Task: estimate the r²SCAN+rVV10 result for the reaction C5H9O* + H2 → C5H10O + H* at a full inhibitor layer of pivalic acid (bound by tBuCOOH → C5H9O* + O* + ½ H2; 2.6 per nm²) on clean Mo(110) (1.54 nm² cell) (remark: this method missed its lab check on layers' densities and losses).
Answer: ΔE_rxn (separated reactants → adsorbed products) -0.58 eV, ΔE_rxn (separated reactants → separated products) 1.87 eV, energy of the separated products relative to the separated reactants, with surface annealing 1.71 eV and desorption energy of the gaseous by-product 2.44 eV

Task: estimate the transition-state theory on r²SCAN+rVV10 result for the reaction N-H* + MoOCl4 → N-MoCl4(OH)* on TiN(111), with a full layer of NH in the places of the next N (0.93 nm² cell, gas at 10 Pa) (remark: this method missed its lab check on sticking probabilities; crowded by its periodic images; the adsorbed molecule is an ion; the product can fall back, so it assumes a further step that takes 1 s).
Answer: log10(net TOF / s⁻¹) at 150 °C, without competing reactions -15.0, log10(net TOF / s⁻¹) at 250 °C, without competing reactions -12.2, log10(net TOF / s⁻¹) at 350 °C, without competing reactions -10.4 and log10(net TOF / s⁻¹) at 450 °C, without competing reactions -9.0

Q: What does transition-state theory on HSE06-D3(BJ)//r²SCAN+rVV10 give for the reaction O-H* + Hf(MeCp)2Me(OMe) → O-Hf(MeCp)2Me* + MeOH (Hf(MeCp)2Me(OMe) = methoxo(methyl)bis(methylcyclopentadienyl)hafnium) at a full inhibitor layer of ethanol (bound by EtOH + OH* → C2H5O* + H2O; 5.9 per nm²) on a-HfO2 with an OH site density of 6.7 sites/nm² (1.19 nm² cell, gas at 10 Pa) (remark: not checked against measurements; a surface atom is drawn up, over an unknown barrier; one patch of a glass that a learned potential made; the separated products may be too high; with estimated vibrations)?
A: The Ea for desorption of the gaseous product (Arrhenius, 250 °C) is 0.30 eV and the lg(k_des/s⁻¹) for gaseous product desorption, T = 250 °C is 12.8.

Q: What does r²SCAN+rVV10 give for the reaction MoO2Cl2 → MoO2Cl* + Cl* at a full inhibitor layer of butylphosphonic acid (bound by BuPO3H2 → PC4H10O3* + ½ H2; 4.8 per nm²), less one molecule per cell, on clean Pt(111) (1.67 nm² cell) (remark: not checked against measurements; an unconfirmed saddle; the reference layer relaxed to a lower form)?
A: The TS energy relative to separated reactants is -1.06 eV, the activation energy from the adsorbed state is 0.73 eV and the TS energy on the inhibited surface relative to that on the uninhibited surface, each at its best site is 0.54 eV.

Task: estimate the rev-vdW-DF2//r²SCAN+rVV10 result for the reaction C4H9S* → C4H9* + S* at a full inhibitor layer of butanethiol (bound by BuSH + OH* → C4H9S* + H2O; 3.8 per nm²) on amorphous RuO2 film on Ru(0001) bearing 3.8 OH/nm² (model of the native oxide on Ru) (1.57 nm² cell) (remark: r2SCAN+rVV10 missed its lab check on layers' densities and losses; its electronic state is in doubt; one patch of a glass that a learned potential made).
Answer: barrier height 1.44 eV

Task: estimate the transition-state theory on optB88-vdW//r²SCAN+rVV10 result for the reaction O-[C3H9Si]* + GaCl3 → O-GaCl2* + [C3H9Si]Cl at a full inhibitor layer of (dimethylamino)trimethylsilane (bound by SiMe3(NMe2) + H* → SiC3H9* + C2H7N; 2.8 per nm²), less one molecule per cell, on amorphous SiO2 with 4.1 OH per nm² (1.45 nm² cell, gas at 10 Pa) (remark: not checked against measurements; one patch of a glass that a learned potential made; the slab has a lower form; with estimated vibrations).
Answer: log10 of the first-order rate constant for reaction of the adsorbed species, in s⁻¹, at 250 °C -1.9

Q: What does transition-state theory on rev-vdW-DF2//r²SCAN+rVV10 give for the reaction SiMe2(NMe2)2 → C6H17N2Si* + H* (by C-H scission, with the H going to the surface's N; SiMe2(NMe2)2 = bis(dimethylamino)dimethylsilane) on bare cubic TaN(100), distorted (1.54 nm² cell, gas at 10 Pa) (remark: this method missed its lab check on sticking probabilities; a structure isn't fully relaxed; its electronic state is in doubt; the ideal slab's distortion is peculiar to this cell; with estimated vibrations)?
A: The log10 of the first-order rate constant for reaction of the adsorbed species, in s⁻¹, at 250 °C is 5.9.

Q: What does rev-vdW-DF2//r²SCAN+rVV10 give for the reaction MoO2Cl2 → MoO2Cl* + Cl* at a full inhibitor layer of butanethiol (bound by BuSH → C4H9S* + ½ H2; 6.1 per nm²), less one molecule per cell, on clean W(110) (1.48 nm² cell) (remark: not checked against measurements; the inhibitors move aside, over an unknown barrier; the reference layer relaxed to a lower form)?
A: The ΔE_rxn (separated reactants → adsorbed products) is -3.51 eV.